DFT results

r2SCAN+U predicts that KScPuBr6 (P-31c) has a magnetisation of 0.21 T.

r2SCAN+rVV10 gives Fr2KTlBr6 (No. 225) an electron density of states mass of 0.44 m_e, an effective density of conduction states at 300 K of 7.3e+18 per cm³, a distance to the next conduction band of 3.19 eV, a hole mass of 2.5 m_e, a hole density of states mass of 8.8 m_e and an effective density of valence states at 300 K of 6.5e+20 per cm³.

r²SCAN gives the 193Ir Mössbauer parameters of Nb3V5Ir4B8 (No. 6) a mean isomer shift against Ir metal of 0.88 mm/s.

r2SCAN+rVV10 gives C14H14CoN2O8 (No. 2) a quadrupole coupling size (Co) of 132 MHz and a highest NQR line (Co) of 27.0 MHz.

r²SCAN predicts that SmRuSi (P4/nmm) has a mean interband ε2 from 800 to 2500 nm of 24.

r²SCAN gives TiTaV4 (No. 216) a states at the Fermi level per eV per atom of its element (Ti 3d) of 1.86, a states at the Fermi level per eV per atom of its element (Ta 5d) of 0.96 and a states at the Fermi level per eV per atom of its element (V 3d) of 1.58.

r²SCAN predicts that CaCuGa (No. 44) has a unscreened plasma energy of free electrons of 4.13 eV, a least unscreened plasma energy over polarisations of 3.05 eV, a lowest plasmon of 12.64 eV, a plasmonic quality −ε1/ε2 at 633 nm of 0.36, a sunlight absorbed by an opaque piece of 38 % and a daylight through a 10 nm film of 25 %.

r²SCAN gives Ba2Pt4InSb3 (No. 115) a mean Bader charge (Ba) of 1.31 e, a mean Bader charge (Pt) of -1.03 e, a mean Bader charge (In) of 0.58 e and a mean Bader charge (Sb) of 0.30 e.

r²SCAN predicts that Ta3B2P (P63/mmc) has an interband ε2 (0.5 eV) of 53, an interband ε2 (0.75 eV) of 44, an interband ε2 (1 eV) of 37, an interband ε2 (1.25 eV) of 30, an interband ε2 (1.5 eV) of 25 and an interband ε2 (2 eV) of 19.

r²SCAN gives YTiZn2 (P4/mmm) a field gradient Vzz (Zn) of -0.70 ×10²¹ V/m², a field gradient's asymmetry (Zn) of 0.63, a quadrupole coupling size (Zn) of 2.06 MHz and a highest NQR line (Zn) of 0.578 MHz.

r²SCAN predicts that Sc2ZrInN (P4/mmm) has an elastic constant (C11) of 230 GPa, an elastic constant (C12) of 63.1 GPa, an elastic constant (C13) of 68.9 GPa, an elastic constant (C33) of 267 GPa, an elastic constant (C44) of 81.9 GPa and an elastic constant (C66) of 93.7 GPa.

r²SCAN predicts that HfCo3Al2 (P-3m1) has a states at the Fermi level per eV per atom of its element (Hf 5d) of 0.25, a states at the Fermi level per eV per atom of its element (Co 3d) of 0.27 and a states at the Fermi level per eV per atom of its element (Al 3p) of 0.15.

r2SCAN+U gives LaCuF5 (No. 15) a field gradient Vzz (La) of -2.71 ×10²¹ V/m², a field gradient's asymmetry (La) of 0.26, a quadrupole coupling size (La) of 13.5 MHz, a highest NQR line (La) of 2.87 MHz, a field gradient Vzz (Cu) of 24.7 ×10²¹ V/m² and a field gradient's asymmetry (Cu) of 0.50.

r²SCAN gives christelite (Cu2Zn3(SO4)2(OH)6·4H2O) an electron mass (along b) of 17 m_e.

r2SCAN+rVV10 gives KGdSiS4 (P21) an elastic constant (C44) of 11.3 GPa, an elastic constant (C55) of 15.5 GPa, an elastic constant (C66) of 18.5 GPa, an elastic constant (C15) of -11.0 GPa, an elastic constant (C25) of 0.3 GPa and an elastic constant (C35) of 0.5 GPa.

r²SCAN predicts that Hf4NiSi (No. 124) has a states at the Fermi level per eV per atom of its element (Hf 5d) of 0.86, a states at the Fermi level per eV per atom of its element (Ni 3d) of 0.24 and a states at the Fermi level per eV per atom of its element (Si 3p) of 0.14.

r²SCAN gives K3SrAc2O6 (No. 12) a formation energy of -2.49 eV per atom.

HSE predicts that Li5Ce5Si4N12 (No. 117) has a calculated band gap of 2.36 eV.

r²SCAN gives ordered Na1.5Li0.5ZrS3 (No. 12) a formation energy of -1.72 eV per atom.

r²SCAN gives Ag2CuAlF6 (C2/m) an electron mass (at 2° from the normal to the bc plane) of 0.58 m_e, an electron mass (along b) of 1.3 m_e and an electron mass (at 2° from c) of 2.7 m_e.

r²SCAN predicts that LaScSn (No. 129) has a site moments (La) of 0.35 μB, a site moments (Sc) of 0.64 μB and a site moments (Sn) of -0.06 μB.

r2SCAN+U gives La3Cr2AmV2O12 (P2) an electron density of states mass of 14 m_e, an effective density of conduction states at 300 K of 1.4e+21 per cm³, a distance to the next conduction band of its spin of 0.52 eV, a hole mass of 9.3 m_e, a hole density of states mass of 9.3 m_e and an effective density of valence states at 300 K of 7.1e+20 per cm³.

r²SCAN gives ThRu2GeSi (No. 107) a colour CIELAB (L*) of 72, a colour CIELAB (a*) of 1, a colour CIELAB (b*) of 2 and a colour CIELAB (C*) of 2.

r²SCAN predicts that TiNiPdAu (No. 119) has an interband ε2 (3 eV) of 24 and an interband ε2 (5 eV) of 7.5.